CpH adsorbed on Mo(111) / rev-vdW-DF2 / closest C(ads)–Mo(surf) contact: 2.23 Å / longest carbon-carbon bond length in the adsorbate: 1.54 Å
bare TiN(100) surface, reaction BuSH → SH* + C4H9* (BuSH = butanethiol), supercell area of 1.16 nm² / RPBE//r2SCAN+rVV10 (remark: not checked against measurements) / reaction energy from the separated reactants to the adsorbed products: -0.08 eV
isolated neutral Mn–Mn atom pair, lowest state identified, spin-unrestricted SCF / scalar-relativistic r2SCAN / twice the total spin projection (2S_z) at 0.8 Å: 2 / twice the total spin projection (2S_z) at 0.9 Å: 2 / twice the total spin projection (2S_z) at 1 Å: 2 / twice the total spin projection (2S_z) at 1.1 Å: 2 / twice the total spin projection (2S_z) at 1.2 Å: 2 / twice the total spin projection (2S_z) at 1.3 Å: 2
bare ruthenium(0001), reaction Hf(NMe2)4 → Hf(NMe2)3* + NMe2* (Hf(NMe2)4 = tetrakis(dimethylamido)hafnium) at a full inhibitor layer of 2,2,6,6-tetramethyl-3,5-heptanedione (enol) (bound by Hthd → C11H19O2* + ½ H2; 1.9 per nm²), 1.57 nm² periodic slab, gas held at 10 Pa / transition-state theory on optB88-vdW//r2SCAN+rVV10 (remark: not checked against measurements; from a constrained structure, not a true saddle; the final products' energy is unknown; with estimated vibrations) / common logarithm of the net per-site reaction rate in s⁻¹ at 150 °C, competition from other reactions ignored: -56.8 / common logarithm of the net per-site reaction rate in s⁻¹ at 250 °C, competition from other reactions ignored: -47.3 / common logarithm of the net per-site reaction rate in s⁻¹ at 350 °C, competition from other reactions ignored: -40.7
amorphous InGaZnO4 quenched at 3 K/ps, O atom (bonded to 2 Ga and 1 Zn; 3.37 Å from the defect) at an O vacancy holding one H (charge +1; as H on metal; the missing O was bonded to 1 Ga and 3 Zn; nearest metals Ga at 1.8 Å, Zn at 1.9 Å, Zn at 2.9 Å, Zn at 3.1 Å and Ga at 3.3 Å) / r²SCAN (remark: not checked against measurements; a learned potential made the glass; includes a lasting rearrangement of the glass; without the cell's charged background, about 0.2 eV higher per unit of positive charge; with the core hole its sign may differ) / ΔEB(O 1s, initial state) with respect to the pristine-film O average: 0.68 eV / initial-state O 1s core-level shift (CLS) from the same atom's binding energy in the pristine structure: 0.19 eV
AlN(10-10) surface with every topmost Al capped by one NH2 and every topmost N by one H, C atom (in C4H10AlO; bonded to 3 H and Al) of the adsorbed product of the step N-H* + AlMe2(OiPr) → N-AlMe(OiPr)* + CH4, θ = 1.08 nm⁻² / r2SCAN ΔSCF on r2SCAN+rVV10 geometries (remark: its lab check passed, but had no case like this; the product may have lower forms) / C 1s core ionization energy (relative to the vacuum level of the surface with no adsorbate, calibrated using one experimental peak): 287.86 eV
HCl* → Cl* + H* on hexagonal MoSi2(10-11) (Si-terminated) / r2SCAN+rVV10//rev-vdW-DF2 (remark: the same calculation in rev-vdW-DF2 missed its lab check) / forward activation barrier from the adsorbed reactant: 0.20 eV / transition-state energy referenced to the vapor-phase reactant: -0.06 eV
thermal-mode ALD of NiSi, step 1 NiCl2, step 2 SiHCl3, step 3 H2, on the NiSi(111) growth surface with both Ni and Si in the terminating layer, doses: 10 Pa for 2 s then 100 Pa for 10 s then 100 Pa for 10 s, with 5 s purges / a mean-field microkinetic model on rev-vdW-DF2 (worse than guessing on published processes) (remark: this model missed its lab check; growth from the precursor alone may be false; unlimited, CVD-like growth from an endless supply of gas, off the film's composition, with solid NiCl2 favoured; the amount may depend on the film's assumed reach) / net Ni growth per cycle at 300 °C: 19 atoms/nm² / net Si growth per cycle at 300 °C: 11 atoms/nm²
Si4O5N2 on Si(001), N atom (bonded to 1 H at 1.01 Å and 2 Si at 1.71 to 1.73 Å; 4.6 Å into the amorphous Si4O5N2 from the interface) in a stack / PBEsol ΔSCF on HSE06 geometries (remark: atoms' shifts narrowly missed their lab check; one small model of the interface) / N 1s core-electron binding energy shift (ΔCEBE), with the a-Si4O5N2 interior average set to zero: 0.43 eV / initial-state contribution to the N 1s core-level shift relative to the mean line inside the amorphous Si4O5N2: 0.14 eV / final-state (relaxation) component of the N 1s chemical shift referenced to the mean peak position inside the amorphous Si4O5N2: 0.29 eV
neutral complex [Hf(H3SiO4)(OH)3(H2O)2] in water, distorted octahedral, singlet, ligand bound by 1 O, protonated at O ×3; ligand, in any protonation state: silicate / ωB97M-V/SMD//B3LYP-D4 with no outer waters / Wiberg bond order of the Hf–O bond to the ligand: 0.63 / lowest Hf–OH Wiberg bond index: 0.74 / largest Hf–hydroxide Wiberg bond order: 0.84 / min. Hf–O(aqua) Wiberg bond order (WBO): 0.29 / largest Hf–water Wiberg bond order: 0.31
adlayer of MoCp on Mo/N-terminated β-Mo2N(001), A = 1.62 nm² / rev-vdW-DF2 (remark: lies above a mixture of thinner and denser layers in rev-vdW-DF2) / work function of the adsorbate-covered surface at 1.2 per nm²: 3.75 eV / Δq_Bader per adsorbate (mean, negative for electron gain) at 1.2 nm⁻²: -0.03 e / work function of the adsorbate-covered surface at 2.5 per nm²: 3.55 eV / Δq_Bader per adsorbate (mean, negative for electron gain) at 2.5 nm⁻²: -0.01 e
bare cobalt(0001), reaction Hf(NMe2)4 → C8H23HfN4* + H* (by C-H scission; Hf(NMe2)4 = tetrakis(dimethylamido)hafnium) at a full inhibitor layer of acetylacetone (enol) (bound by Hacac → C5H7O2* + ½ H2; 2.7 per nm²), less one molecule per cell,, supercell area of 1.47 nm² / r2SCAN+rVV10 / atoms-in-molecules (AIM) charge of the reacting Co atom at the transition state: 0.08 e / atoms-in-molecules (AIM) charge of the reacting C atom at the transition state: 0.30 e / atoms-in-molecules (AIM) charge of the reacting H atom at the transition state: -0.19 e